Within r²SCAN, CuRu2Y4 (R-3m) is found to have a permittivity at 633 nm (ε1) of -4.0 and a permittivity at 633 nm (ε2) of 21.

Within r²SCAN, AuGe4Pt3Y2 (P-4m2) is found to have a permittivity at 633 nm (ε1) of -3.2 and a permittivity at 633 nm (ε2) of 13.

Within r²SCAN, AsNi2Sc5 (I4/mcm) is found to have a permittivity at 633 nm (ε1) of -2.4 and a permittivity at 633 nm (ε2) of 15.

Ru2Ta3W (Imma) was studied in r²SCAN, where its permittivity at 633 nm (ε1) equals 7.8 and its permittivity at 633 nm (ε2) equals 33.

Within r²SCAN, Pd2SnSr2 (C2/c) is found to have a permittivity at 633 nm (ε1) of -3.3 and a permittivity at 633 nm (ε2) of 14.

pyrite-type platinum dibismuthide was studied in r²SCAN+rVV10, where its permittivity at 633 nm (ε1) equals -1.3 and its permittivity at 633 nm (ε2) equals 36.

Ba3Au4 (Cmcm) was studied in r²SCAN, where its permittivity at 633 nm (ε1) equals -4.2 and its permittivity at 633 nm (ε2) equals 14.

Within r²SCAN, CGdRu2Si (Cmcm) is found to have a permittivity at 633 nm (ε1) of 3.2 and a permittivity at 633 nm (ε2) of 19.

BRu2Sn2Sr (P4/mmm) was studied in r²SCAN, where its permittivity at 633 nm (ε1) equals 6.5 and its permittivity at 633 nm (ε2) equals 14.

Within r²SCAN, Ag4BrF3 (Cmmm) is found to have a permittivity at 633 nm (ε1) of 5.7 and a permittivity at 633 nm (ε2) of 0.26.

Cu3InY4 (R-3m) was studied in r²SCAN, where its permittivity at 633 nm (ε1) equals -0.46 and its permittivity at 633 nm (ε2) equals 11.

CsCl-type ruthenium monosilicide (Pm-3m) was studied in r²SCAN, where its permittivity at 633 nm (ε1) equals 6.5 and its permittivity at 633 nm (ε2) equals 11.

Within r²SCAN, Al2AuGaYb (I4mm) is found to have a permittivity at 633 nm (ε1) of 2.5 and a permittivity at 633 nm (ε2) of 19.

Within r²SCAN, BaNi2Sn (R-3m) is found to have a permittivity at 633 nm (ε1) of 0.31 and a permittivity at 633 nm (ε2) of 14.

Ge2IrY2 (P4/mbm) was studied in r²SCAN, where its permittivity at 633 nm (ε1) equals 11 and its permittivity at 633 nm (ε2) equals 13.

Within r²SCAN, GaSi5Sr4Zn2 (P-6m2) is found to have a permittivity at 633 nm (ε1) of 4.6 and a permittivity at 633 nm (ε2) of 8.7.

Within r²SCAN, Ag4Cu2Sr3 (C2/m) is found to have a permittivity at 633 nm (ε1) of -6.8 and a permittivity at 633 nm (ε2) of 13.

MnMoTiV (P4mm) was studied in r²SCAN, where its permittivity at 633 nm (ε1) equals -1.5 and its permittivity at 633 nm (ε2) equals 27.

Within r²SCAN, Au2Ba2In (Cmmm) is found to have a permittivity at 633 nm (ε1) of -1.3 and a permittivity at 633 nm (ε2) of 8.7.

Within r²SCAN, Au2La3Si3 (Cmcm) is found to have a permittivity at 633 nm (ε1) of 4.4 and a permittivity at 633 nm (ε2) of 17.

Within r²SCAN+rVV10, Te6Y5 (C2/m) is found to have a permittivity at 633 nm (ε1) of 3.8 and a permittivity at 633 nm (ε2) of 1.3.

Within r²SCAN, NiPRu (F-43m) is found to have a permittivity at 633 nm (ε1) of -4.9 and a permittivity at 633 nm (ε2) of 16.

Within r²SCAN, Al4Au3Ca2Mg (P-4m2) is found to have a permittivity at 633 nm (ε1) of -11 and a permittivity at 633 nm (ε2) of 10.

NbFeRuSn (F-43m) was studied in r²SCAN, where its permittivity at 633 nm (ε1) equals 12 and its permittivity at 633 nm (ε2) equals 25.

Within r²SCAN, Zr2VAlN (P4/mmm) is found to have a permittivity at 633 nm (ε1) of 4.8 and a permittivity at 633 nm (ε2) of 22.

Within r²SCAN, As2HfLa (R-3m) is found to have a permittivity at 633 nm (ε1) of 9.0 and a permittivity at 633 nm (ε2) of 7.6.

Al6YZr2 (P6/mmm) was studied in r²SCAN, where its permittivity at 633 nm (ε1) equals 5.8 and its permittivity at 633 nm (ε2) equals 19.

Within r²SCAN, Ag2In3La3Pd (P-62m) is found to have a permittivity at 633 nm (ε1) of -0.78 and a permittivity at 633 nm (ε2) of 21.

AgAu2Bi (P4/mmm) was studied in r²SCAN, where its permittivity at 633 nm (ε1) equals -11 and its permittivity at 633 nm (ε2) equals 24.

AuIn3K (I4mm) was studied in r²SCAN, where its permittivity at 633 nm (ε1) equals -9.2 and its permittivity at 633 nm (ε2) equals 14.

Within r²SCAN, CuPd8Y3 (R3m) is found to have a permittivity at 633 nm (ε1) of 1.1 and a permittivity at 633 nm (ε2) of 22.

AsNiPa (P-6m2) was studied in r²SCAN, where its permittivity at 633 nm (ε1) equals 14 and its permittivity at 633 nm (ε2) equals 21.